We ran r2SCAN+rVV10 on Bi8S3 [R-3m] and found that its interband ε2 (3 eV) is 26 and its interband ε2 (5 eV) is 5.9.
When BaSn4 [Cmcm] is calculated with DFT-r2SCAN, the interband ε2 (0.5 eV) is 123, the interband ε2 (0.75 eV) is 67, the interband ε2 (1 eV) is 56, the interband ε2 (1.25 eV) is 40, the interband ε2 (1.5 eV) is 32 and the interband ε2 (2 eV) is 18.